First-principles data

With GGA-PBEsol, we obtain for CoNi2Al3 (P-3m1, trigonal) an average DOS within approximately ±0.2 eV of the Fermi level of 0.650 states/eV per atom, a VRH shear modulus G of 69.00 GPa, a Hill-averaged Young's modulus of 183.4 GPa, a c11 of 323.6 GPa, a c12 of 125.7 GPa and a c13 of 88.04 GPa.
Calculations on AgH2OCl (Pmma, orthorhombic) (+2% biaxial strain in the (001) plane) with PET-MAD-S 1.6 (machine-learned potential) yield an elastic strain energy of 1.011 meV/atom and a mean in-plane normal stress in the tension-positive convention of 0.556 GPa.
Calculations on RhCo3Ni2 (Amm2, orthorhombic) with GGA-PBEsol yield an average DOS within approximately ±0.2 eV of the Fermi level of 0.999 states/eV per atom, a DOS spin polarization near EF of -47.38 %, a VRH shear modulus G of 110.6 GPa, a Hill-averaged Young's modulus of 287.6 GPa, a maximum atom-resolved spin moment of 1.802 Bohr magnetons and a Poisson's ratio νH in the Hill approximation of 0.300.
With r2SCAN+D3(BJ), we obtain for ZnIrF6 (R-3, rhombohedral) a formation energy of -2.00 eV atom⁻¹.
Calculations on GaSeBr7 (Pc, monoclinic) (+1% uniaxial strain along [100]) with GW (G0W0@PBEsol) yield a computed minimum direct band gap of 3.828 eV.
Calculations on AuSbO2 (R-3m) with SevenNet-l3i5 (machine-learned potential) (remark: without LO-TO splitting) yield a highest optical phonon frequency at Γ of 704 cm⁻¹.
With r2SCAN+SOC, we obtain for CaAu5Si2 (Immm, orthorhombic) (-1% uniaxial strain along [010]) an average DOS within approximately ±0.2 eV of the Fermi level of 0.300 states/eV per atom.
Calculations on C2Cl6Se (P21/m, monoclinic) (at 3 GPa) with PET-OMat-S+D3(BJ) (machine-learned potential) yield a cell volume per atom of 21.4 A^3/atom.
With GFN1-xTB (tight binding), we obtain for Cu2MgCl4 (Aem2) (at 1.5 GPa) a computed energy band gap of 1.36 eV.
With rev-vdW-DF2, we obtain for Nb2MoS2Se4 (P3m1, trigonal) (+1.2% uniaxial strain along [11-20]) an average DOS within approximately ±0.2 eV of the Fermi level of 0.612 states/eV per atom, an elastic strain energy of 1.178 meV/atom and a uniaxial stress σ (positive in tension) of 1.602 GPa.
With MACE-MPA-0 (machine-learned potential), we obtain for RuCoNiSi6 (Imm2, orthorhombic) a lowest Γ-point phonon frequency excluding acoustic modes (imaginary reported as negative) of 94.81 cm⁻¹.
With GGA-PBEsol, we obtain for VRu3 (Pm-3m) an average DOS within approximately ±0.2 eV of the Fermi level of 1.165 states/eV per atom, an average Fermi velocity of 4.444 10⁵ m/s, a VRH shear modulus G of 152.3 GPa, a Hill-averaged Young's modulus of 391.9 GPa, a c11 of 441.3 GPa and a c12 of 239.0 GPa.
Calculations on BaCa2Sn (Cmcm) (+0.8% biaxial strain in the (001) plane) with r2SCAN+D3(BJ)-ATM+SOC yield a cell volume per atom of 39.3 A^3/atom.
Calculations on C5H5Cl3Ti (P21/m, monoclinic) (at 2 GPa) with DD-RSH-CAM yield a computed energy band gap of 5.29 eV.
Calculations on RbHSe (P21/m, monoclinic) with PET-MAD-S 1.6 (machine-learned potential) yield a lowest Γ-point phonon frequency excluding acoustic modes (imaginary reported as negative) of 26.27 cm⁻¹.
Calculations on HfZr2CoNi2Al3 (Amm2, orthorhombic) (-2% biaxial strain in the (001) plane) with HSE yield a cell volume per atom of 15.3 A^3/atom.